orthorhombic NaO3Ta (Pnma, no. 62) (uniaxial [001] strain of +1%) was studied in PET-OMat-S (machine-learned potential), where its energy relative to the unstrained structure equals 0.777 meV/atom and its axial stress under uniaxial loading (tensile positive) equals 2.015 GPa. Within PET-OMAD-S+D3(BJ) (machine-learned potential), Cd2AsI (P3m1) (+4.5% shear strain between [0001] and [1-100]) is found to have an energy relative to the unstrained structure of 0.137 meV/atom and a shear stress of 0.034 GPa. CdS (P3m1, no. 156) (-1.5% (0001) biaxial strain) was studied in PET-OMat-S (machine-learned potential), where its energy relative to the unstrained structure equals 3.495 meV/atom and its avg. in-plane stress (+ = tension) equals -1.438 GPa. Within CHGNet 0.3.0 (machine-learned potential), spinel In2O4Zn (+2% strain along [111], no Poisson relaxation) is found to have an energy relative to the unstrained structure of 2.985 meV/atom and an axial stress under uniaxial loading (tensile positive) of 3.599 GPa. Within DFT (PBEsol), GeN2Zn (R3m, no. 160) (+1.6% equibiaxial strain in (0001), other strain components zero) is found to have an energy relative to the unstrained structure of 6.944 meV/atom and an avg. in-plane stress (+ = tension) of 6.048 GPa. LaBiAl2O6 (R32) (-4.5% biaxial strain in the (0001) plane) was studied in DFT (PBE), where its energy relative to the unstrained structure equals 64.61 meV/atom and its avg. in-plane stress (+ = tension) equals -21.82 GPa. Within PET-OMat-S (machine-learned potential), O4TiV (P21/c, no. 14) (-1% (001) biaxial strain) is found to have an energy relative to the unstrained structure of 2.500 meV/atom and an avg. in-plane stress (+ = tension) of -3.785 GPa. Al2GaIn3N6 (P3m1, no. 156) (+2.4% (11-20) biaxial strain) was studied in PET-OMat-S (machine-learned potential), where its energy relative to the unstrained structure equals 13.95 meV/atom and its avg. in-plane stress (+ = tension) equals 6.807 GPa. Within PET-OMat-S (machine-learned potential), a 2D sheet of CdCl4Mn (in-plane uniaxial ε = -1%, ⊥ shortest lattice translation) is found to have an energy relative to the unstrained structure of 0.357 meV/atom and a 2D uniaxial stress σ (positive in tension) of -0.272 N/m. galena (PbS) (Fm-3m) (+1% biaxial strain in the (001) plane, other dimensions held) was studied in DFT (PBE), where its energy relative to the unstrained structure equals 2.273 meV/atom and its avg. in-plane stress (+ = tension) equals 1.329 GPa. Within SevenNet-0 (machine-learned potential), HfN3Zr2 (C2/m, no. 12) (uniaxial [001] strain of -1%) is found to have an energy relative to the unstrained structure of 0.888 meV/atom and an axial stress under uniaxial loading (tensile positive) of -2.338 GPa. SnSiO4 (Cmmm) (-0.8% biaxial strain in the (100) plane) was studied in DFT-LDA, where its energy relative to the unstrained structure equals 2.215 meV/atom and its avg. in-plane stress (+ = tension) equals -4.668 GPa. Within PBE+D3(BJ), P-AuBr (uniaxial [100] strain of -2.25%) is found to have an energy relative to the unstrained structure of 0.640 meV/atom and an axial stress under uniaxial loading (tensile positive) of -0.354 GPa. Au2Cd3Ni3 (Pmmm, no. 47) ([100], [001] shear strain component = +2.25%) was studied in SevenNet-l3i5 (machine-learned potential), where its energy relative to the unstrained structure equals 0.999 meV/atom and its shear stress equals 0.875 GPa. Mg3O8Sn2Zn (R-3m, no. 166) (uniaxial [0001] strain of +1.6%) was studied in PET-OMat-S (machine-learned potential), where its energy relative to the unstrained structure equals 2.032 meV/atom and its axial stress under uniaxial loading (tensile positive) equals 3.492 GPa. erniggliite (As2S6SnTl2) (uniaxial [0001] strain of +1%) was studied in MACE-MPA-0 (machine-learned potential), where its energy relative to the unstrained structure equals 0.257 meV/atom and its axial stress under uniaxial loading (tensile positive) equals 0.295 GPa. BiSSbTe2 (Pm, no. 6) (+2.25% equibiaxial strain in (001), other strain components zero) was studied in CHGNet 0.3.0 (machine-learned potential) (remark: doubtful: it relaxed to a cell whose proportions differ from the given one's by over 8%), where its energy relative to the unstrained structure equals 2.873 meV/atom and its avg. in-plane stress (+ = tension) equals 0.489 GPa. Ga2InP3 (I-4m2, no. 119) (-3.6% strain along [100], no Poisson relaxation) was studied in GFN1-xTB (tight binding), where its energy relative to the unstrained structure equals 12.73 meV/atom and its axial stress under uniaxial loading (tensile positive) equals -5.003 GPa. CdZn2O3 (Cm) (+2.25% uniaxial strain along [100]) was studied in DFT (PBE), where its energy relative to the unstrained structure equals 1.762 meV/atom and its axial stress under uniaxial loading (tensile positive) equals 2.042 GPa. Within GFN1-xTB (tight binding), Co2NiSi6 (P-3m1) (+1.8% shear strain between [1-100] and [11-20]) is found to have an energy relative to the unstrained structure of 0.600 meV/atom and a shear stress of 0.760 GPa. Cu2GaInO4 (Pmma, no. 51) (+4.5% strain along [001], no Poisson relaxation) was studied in DFT (PBE), where its energy relative to the unstrained structure equals 13.91 meV/atom and its axial stress under uniaxial loading (tensile positive) equals 7.587 GPa. zinc-blende InP (+2.4% strain along [001], no Poisson relaxation) was studied in GFN1-xTB (tight binding), where its energy relative to the unstrained structure equals 4.241 meV/atom and its axial stress under uniaxial loading (tensile positive) equals 2.097 GPa. Within PET-OMat-S (machine-learned potential), MoN2Ti (P-6, no. 174) (+4.5% (0001) biaxial strain) is found to have an energy relative to the unstrained structure of 68.62 meV/atom and an avg. in-plane stress (+ = tension) of 21.61 GPa. Ba2H3NO6 (P-62m, no. 189) (+3.6% equibiaxial strain in (0001), other strain components zero) was studied in WC, where its energy relative to the unstrained structure equals 12.19 meV/atom and its avg. in-plane stress (+ = tension) equals 3.929 GPa. Within MACE-MPA-0 (machine-learned potential), Ba2BiO6Sb (R-3, no. 148) (-1.6% (10-10) biaxial strain) is found to have an energy relative to the unstrained structure of 4.484 meV/atom and an avg. in-plane stress (+ = tension) of -2.825 GPa. Within r²SCAN+rVV10, Ge4SSe3 (Pm, no. 6) (uniaxial [100] strain of -1%) is found to have an energy relative to the unstrained structure of 0.244 meV/atom and an axial stress under uniaxial loading (tensile positive) of -0.232 GPa. Within PBE+D3(BJ), Mo2O8Zr (P-3m1, no. 164) (+1.5% equibiaxial strain in (0001), other strain components zero) is found to have an energy relative to the unstrained structure of 3.316 meV/atom and an avg. in-plane stress (+ = tension) of 2.508 GPa. MgZn3O4 (Pm) (+1.5% biaxial strain in the (010) plane) was studied in rigid-ion Morse (force field), where its energy relative to the unstrained structure equals 3.590 meV/atom and its avg. in-plane stress (+ = tension) equals 3.288 GPa. B6Ni20Sn3 (Fm-3m, no. 225) (uniaxial [111] strain of -3%) was studied in PET-OMat-S (machine-learned potential), where its energy relative to the unstrained structure equals 6.644 meV/atom and its axial stress under uniaxial loading (tensile positive) equals -6.882 GPa. O7ScSi2Y (C2, no. 5) (+2% (010) biaxial strain) was studied in DFT (PBE), where its energy relative to the unstrained structure equals 7.512 meV/atom and its avg. in-plane stress (+ = tension) equals 4.861 GPa. AlGa3N4 (P-43m, no. 215) (uniaxial [111] strain of +1%) was studied in SevenNet-0+D3(BJ) (machine-learned potential), where its energy relative to the unstrained structure equals 1.166 meV/atom and its axial stress under uniaxial loading (tensile positive) equals 3.328 GPa. Within MACE-MPA-0 (machine-learned potential), 8H-SZn (-4.5% (0001) biaxial strain) is found to have an energy relative to the unstrained structure of 42.19 meV/atom and an avg. in-plane stress (+ = tension) of -7.941 GPa.